Compound  Space group  Case  Functional  Remark  Result
β-silicon nitride  -  pair made of a magnesium substitutional on silicon and a carbon substitutional on nitrogen (Mg(Si)–C(N)), charge 0, spin 1/2, on the N site with 3 Si at a mean 1.73 Å, about C1 symmetry, nucleus: Si with 3 N at 1.71 to 1.73 Å and 1 C at 1.91 Å, 1.91 Å from the atom with the most spin, the lower in isotropic coupling's size of 2 such  PBEsol on HSE06 geometries  the isotropic part lacks core polarization  isotropic ²⁹Si hyperfine coupling a 10.9 MHz; axial ²⁹Si hyperfine coupling b (A∥ = a + 2b) -1.92 MHz
4H-SiC  P63mc  O on C's site next to P on Si's site, 4H polytype, charge +2, Cs symmetry, atom: the defect's O, with 3 Si as neighbours  r2SCAN  -  single-atom (Einstein) wavenumber (stiffest axis, with all other atoms held) 503 cm-1; single-atom (Einstein) wavenumber (middle axis, with all other atoms held) 492 cm-1; single-atom (Einstein) wavenumber (softest axis, with all other atoms held) 401 cm-1
GaN (gallium nitride)  -  pair made of a manganese substitutional on gallium and a calcium substitutional on gallium (Mn(Ga)–Ca(Ga)), charge +1, spin 1, about Cs symmetry, nucleus: Ca with 4 N at 2.21 to 2.29 Å, part of the defect, 3.18 Å from the atom with the most spin  PBEsol on HSE06 geometries  -  quadrupole coupling eQVzz/h of ⁴³Ca -2.16 MHz; net spin on the atom (in its Voronoi cell) 0.007 electrons
amorphous Ta60Si15C25  -  melt-quenched, atoms at rest  LDA + Kubo-Greenwood on PBEsol geometries  the same calculation in r2SCAN missed its lab check on glasses; some light atoms bonded to each other; a learned potential made the glass  residual resistivity 176 μΩ cm
MgZn₃Se₄  No. 215  nickel substitutional on zinc (Ni(Zn)), alloy with an ordered atomic arrangement  HSE06  this method missed its lab check on levels  zero phonon line (hole capture at charge -1) 2.01 eV; relaxation energy (hole capture at charge -1) 0.24 eV; mean phonon energy (hole capture at charge -1) 26 meV; lower bound on the Huang Rhys factor (hole capture at charge -1) 9.6; classical barrier to nonradiative capture (hole capture at charge -1) 3.19 eV; emission peak if radiative (hole capture at charge -1) 1.77 eV
Re cluster with 3 atoms on Pt(111)  -  lowest-energy isomer identified, without surface reaction  PBEsol  the same calculation in r2SCAN+rVV10 missed its lab check  binding energy per atom against isolated adatoms (positive if bound) 0.99 eV; energy to detach one atom as an isolated adatom 1.82 eV; energy per atom relative to the bulk metal 2.00 eV; binding energy per atom against free atoms (positive if bound) 6.78 eV
NbSi₂ (niobium disilicide)  No. 180  C40, [-12-10](0001) shear, all other σ_ij = 0  r2SCAN  -  volume change (at 1.4% shear strain) 0.0 %; volume change (at 3.5% shear strain) 0.0 %; volume change (at 7% shear strain) 0.1 %; volume change (at 10.5% shear strain) 0.2 %; volume change (at 14% shear strain) 0.4 %; volume change (at 17.5% shear strain) 0.7 %
Al7BN8  Cm  Cd on Al's site, an ordered alloy, on the 4b site with 4 N neighbours at a mean 1.90 Å  HSE06  this charge state isn't settled  distance from the Cd atom to its nearest neighbour, N (charge +3) 2.02 Å; displacement of the Cd atom from the lattice site (charge +3) 0.34 Å; distance from the Cd atom to its nearest neighbour, N (charge +2) 2.04 Å; displacement of the Cd atom from the lattice site (charge +2) 0.39 Å; distance from the Cd atom to its nearest neighbour, N (charge -1) 2.13 Å; displacement of the Cd atom from the lattice site (charge -1) 0.06 Å
V_Ga near the interface of SiO₂ with the (1-100) face of GaN  -  1.5 Å into the GaN from interface 2, site bonded to 4 N  TASK  one site in one model; shallow levels aren't counted; the defect moves or rebonds away from this site  stable charge with the Fermi level at the VBM of GaN 3 e; stable charge with the Fermi level at the CBM of GaN -3 e
near-interface P_In in an Al₂O₃/InP(001) stack with an In-terminated InP surface  -  0.9 Å into the InP from interface 1, the upper cation-terminated (001) face of InP against Al₂O₃, site bonded to 2 O + 2 P  r2SCAN  one site in one model; includes a wider rearrangement of the stack; the same calculation in HSE06 missed its lab check  transition level above valence band of InP (+2/0) 0.83 eV
anatase titanium dioxide  No. 141  cobalt substitutional on titanium (Co(Ti)), charge +2, spin 3/2, about C1 symmetry, nucleus: Co with 6 O at 1.76 to 1.93 Å, part of the defect and with the most spin  DD-PBE0 on HSE06 geometries  not checked against measurements; a lower, rearranged state exists  quadrupole coupling eQVzz/h of ⁵⁹Co -87.2 MHz
vacancy-compensated Y-doped zinc-blende ZnO (Y on 12.5% and vacancies on 6.25% of cation sites)  -  σ = 0, single SQS configuration, Zn₃₉Y₆O₄₈  r2SCAN+rVV10  -  effective coordination number of Zn 4.0; mean bond length of Zn 1.968 Å; effective coordination number of Y 4.5; mean bond length of Y 2.216 Å; effective coordination number of O 3.6; mean bond length of O 1.986 Å
zinc-blende GeSi  F-43m  Ag on Ge's site, ordered model, charge -1  r2SCAN  rough, as its electronic state depends on the k-points  distance from Ag to Si (the 3 nearest Si) 2.40 Å; distance from Ag to Si (the 4th nearest Si) 2.42 Å
gaseous BCl2(NHtBu)  -  name: (tert-butylamino)dichloroborane  binary-encounter-Bethe (BEB) theory on G0W0 levels//ωB97X-D3(BJ)  not checked against measurements  total electron-impact ionization cross section at 100 eV 21.4 Å²; total electron-impact ionization cross section at 200 eV 16.8 Å²; total electron-impact ionization cross section at 500 eV 9.76 Å²; total electron-impact ionization cross section at 1000 eV 5.89 Å²
diamond (carbon)  -  pair made of a substitutional silicon atom and a substitutional magnesium atom (Si(C)–Mg(C)), charge 0, atom: Mg with 9 C at 1.82 to 2.11 Å and 1 Si at 2.20 Å, part of the defect  HSE06 ΔSCF on r2SCAN geometries  such values missed their lab check, which had only other elements; one k-point can split like atoms by about 0.3 eV; the frozen core may make Mg's shifts 10 to 20% too large  core-level Mg 2p binding-energy shift (relative to Mg on C's site at charge -2) 4.91 eV
Mg(Hf) substitutional point defect at the 180° domain wall with (100) wall plane in FE orthorhombic Pca2_1 HfO₂  -  wall without tetragonal-mode reversal or polar-layer shift, moving with O kept inside its cation tetrahedron, one q = -2 defect per 51 Å² of wall, located at (0, 0, 0) in the non-polar parent cell  r2SCAN+rVV10  not checked against measurements; the fixed cell favours places midway through a step; depends on the cell's width; uncorrected for its images' field, which can attract the wall  barrier for the wall to step through the defect (easier direction) 0.304 eV; barrier for the wall to step through the defect (harder direction) 0.309 eV; highest overall climb for the wall to pass the defect (easier direction) 0.345 eV; highest overall climb for the wall to pass the defect (harder direction) 0.350 eV
reaction HI* → H* + I* on Ru(0001) precovered with 2.5 acac per nm²  -  1.59 nm² cell, acac: acetylacetonate  harmonic transition-state theory on r2SCAN+rVV10//rev-vdW-DF2  the same calculation in rev-vdW-DF2 missed its lab check on clean surfaces' barriers; the layer rearranges into a higher form than its reference, and a lower one may exist; a lower path, on which other bonds change too, may exist; any barrier to entering the layer is left out; the saddle is mainly another motion than the bond's breaking  log10 of the reaction probability per collision from the gas (300 °C, if the layer doesn't block it) -1.0
pristine (-111) facet of m-ZrO₂  -  surface Zr atom (bonded to 6 O, and to Cl of the adsorbate; 1.3 Å below the adsorbate-free surface's top heavy atom; one of 4 alike) beside reacted GeCl4 (split into Cl3Ge (on O and Zr) and Cl (on Zr)), adsorbed at a surface density of 0.75 × 10¹⁴ per cm²  PBEsol ΔSCF on r2SCAN+rVV10 geometries  its lab check passed, but had no case like this; other products may be lower; less sure for a transition metal in a compound  core-level Zr 3d5/2 binding-energy shift (relative to the substrate's own line) 0.04 eV
V_O–NH complex near the o-HfO₂(100)/a-SiO₂ interface  -  in orthorhombic HfO₂, 0.7 Å from interface 1  HISS  one site in one model; a lower state of another sort isn't counted; the passivant doesn't stay bonded at the defect; its depth differs with its charge; not checked against measurements  binding energy (positive if bound) relative to a free NH radical (charge +2 before and after) 2.01 eV
gaseous V(tBu)Cl3⁺  -  rearranged, cation of: (tert-butyl)trichlorovanadium  ωB97M-V//ωB97X-D3(BJ)  -  ground-state spin multiplicity 3
acetic acid adsorbed on α-cristobalite SiO2(101) with 4.9 NH2 per nm²  -  adsorbed without dissociation, 0.61/nm²  r2SCAN+rVV10  the surface is metastable, as it has a lower form  net Bader charge on the adsorbate -0.06 e; vacuum level shift on adsorption 0.26 eV
Ta₂C (tantalum hemicarbide)  No. 164  vacancy-mediated platinum diffusion, occupying the Ta lattice site, associated with a missing Ta atom  r2SCAN  this method missed its lab check  activation energy of diffusion at a fixed vacancy concentration 2.07 eV
the aqueous cleavage of the Si-O bond of Si(OSiH3)(OH)2-OH (a cluster model of SiO2) by HF with HCl  -  3 further explicit waters, etchant at 1 mol/L, its parts already together, an alternative to the lowest path found, associative path  r2SCAN-D4/SMD//B3LYP-D4  this method missed its lab check  Gibbs energy barrier at 25 °C (largest rise from the reactants or any minimum reached first) 53.5 kJ/mol
hydroxylated α-Al2O3(0001), with 5.1 terminal OH and 5.1 bridging OH per nm²  -  recoil ejection of OH from the surface, one run with OH recoiling as a unit at an initial 6.835 eV along the outward normal, bound to the surface by 1 O–Al bond, its O starting 0.61 Å below the uppermost atom, 1.37 nm² supercell at 0 K  r2SCAN molecular dynamics  -  force pulling the OH back (at 6.39 fs) 4.29 eV/Å; force pulling the OH back (at 14.08 fs) 3.29 eV/Å; force pulling the OH back (at 23.03 fs) 2.34 eV/Å; force pulling the OH back (at 36.53 fs) 0.97 eV/Å; force pulling the OH back (at 51.53 fs) 0.54 eV/Å